Crystal	Case	Functional	Remark	Result
β-Si3N4(0001) covered with OH (6.0 nm⁻²) and NH (6.0 nm⁻²)	recoil ejection of Si(OH) from the surface, 22.09 eV of recoil energy imparted along the outward normal to the entire Si(OH) moiety, attached via 3 Si–N bonds with its Si lying 1.31 Å beneath the topmost atom, 1.50 nm² simulation cell, 0 K, single run	r2SCAN molecular dynamics	-	peak restoring force on the Si(OH) group 9.16 eV/Å; Si(OH) displacement along the outward normal at peak force 1.17 Å; angle of departure from the surface normal as the recoiling Si(OH) comes clear 39 deg; tangential translational energy of the Si(OH) fragment as it breaks free of the surface 1.57 eV; rovibrational kinetic energy of Si(OH) as it clears the surface 0.18 eV; slab kinetic energy at the moment of Si(OH) escape 3.37 eV
bare Cu(111) surface	tetrakis(ethylmethylamido)hafnium adsorbed on a full inhibitor layer of 3-hexyne (bound by hexyne → C6H9* + ½ H2; 2.7 per nm²), less one molecule per cell,, 1.48 nm² surface unit cell	r2SCAN+rVV10	not checked against measurements	energy change on adsorption of the intact molecule (negative if bound) -1.08 eV
pristine Ir(111)	C atom (bonded to H, 2 C and Ru; one of 6 alike) of intact adsorbed RuCp2, adsorbate coverage of 0.98 per nm²	r2SCAN+rVV10	partly dissociated, with a bond stretched by over 18%; at best metastable, as a reacted form is lower	length of the C–H bond 1.08 Å; shortest C–C bond length 1.42 Å; longest C–C bond 1.43 Å; length of the C–Ru bond 2.16 Å; z coordinate relative to the highest non-hydrogen atom of the slab without adsorbate 3.9 Å
gaseous AlMe(SMe)⁻	singlet, anion of: (methanethiolato)(methyl)aluminium	ωB97X-D3(BJ)	-	zero-point energy correction 1.995 eV
zinc-blende SiGe	nearest-neighbor V_Si–P_Ge pair, an ordered alloy, charge -1, spin 1, about C3v symmetry, nucleus: Ge with 4 Si at 2.40 to 2.41 Å, 4.09 Å from the atom with the most spin, mean of 3 alike	HSE	the ground state is unsure; the isotropic part lacks core polarization	principal HFCC A(⁷³Ge), smallest in magnitude -3.28 MHz; germanium-73 hyperfine tensor eigenvalue with the middle absolute value -3.39 MHz; ⁷³Ge principal hyperfine coupling constant (largest in magnitude) -5.60 MHz
isolated neutral Al–Ar atom pair	lowest-energy state found, classical scattering from the repulsive branch, as a function of c.m. collision energy	scalar-relativistic LDA	not checked against measurements	cross section for momentum transfer at an energy of 100 eV 3.24 Å²; cross section for momentum transfer at an energy of 300 eV 1.65 Å²; cross section for momentum transfer at an energy of 1000 eV 0.732 Å²; cross section for momentum transfer at an energy of 3000 eV 0.304 Å²
F/α-cristobalite SiO2(101) at a coverage of 4.9 nm⁻²	etch step (*O)3SiF + FNO(g) → (*O)2SiF2 + *ONO (FNO breaking the Si-O back bond), 1.63 nm² supercell	HSE06-D3(BJ)//r2SCAN+rVV10	r2SCAN+rVV10 missed its lab check on barriers; a lower path may exist	ΔE‡ relative to the adsorbed reactants 0.71 eV; transition-state energy relative to the separated reactants 0.53 eV; ΔE‡_rev 0.09 eV; overall activation energy (maximum energy increase from any state to any subsequent state) 0.71 eV
the transition state of the gas-phase abstraction NbBr5 + CH3 → NbBr4 + CH3Br	doublet path	ωB97X-D3(BJ)	-	unsigned imaginary frequency νi 328 cm^-1; Hirshfeld fragment charge (first reactant) -0.05 e; net spin population (α − β) on the first reactant moiety 0.25
a-In–Ga–Zn–O with cation ratio In:Ga:Zn = 1:1:4	random atom, free of defects	HSE06 ΔSCF on r2SCAN geometries	not checked against measurements; a learned potential made the glass	chemical shift of the O 1s binding energy with respect to its average in the defect-free film, averaged over the 6 O atoms bound to 1 Ga and 2 Zn -0.10 eV; chemical shift of the O 1s binding energy with respect to its average in the defect-free film, averaged over the 4 O atoms bound to 1 Ga and 3 Zn 0.13 eV; O 1s BE shift vs. the defect-free film's O mean (average of the 4 sites with 1 In, 1 Ga, and 1 Zn nearest neighbors) -0.11 eV; chemical shift of the O 1s binding energy with respect to its average in the defect-free film, averaged over the 4 O atoms bound to 1 In and 3 Zn -0.03 eV; O 1s BE shift vs. the defect-free film's O mean (average of the 4 sites with 4 Zn as bonded neighbors) -0.25 eV; Zn 2p XPS binding-energy shift from the element's mean in the defect-free film (8-site average) 0.03 eV
an adatom of K on free-standing monolayer h-BN	-	HSE	the electrons may not be bound; such values missed their lab check	(0/+) charge transition level above the VBM 3.22 eV; (+1/0) transition level referenced to vacuum -3.34 eV
wurtzite Al0.75Sc0.25N with Ga on 16.7% of the cation sites	(0001) film at 0% biaxial strain, one quasi-random Al28Sc12Ga8N48 cell	DFT-LDA	not checked against measurements	unit-cell dimension a 3.207 Å; unit-cell dimension along the c axis 5.001 Å
CoH(PF3)4 on the Co/Si-terminated CoSi(100) surface at an initial Si adatom coverage of 12.8 nm⁻²	1.56 nm² surface supercell	rev-vdW-DF2	-	maximum Co–P bond distance in the adsorbate 2.08 Å; maximum F–P bond distance in the adsorbate 1.59 Å; cobalt–hydrogen bond length in the adsorbate 1.55 Å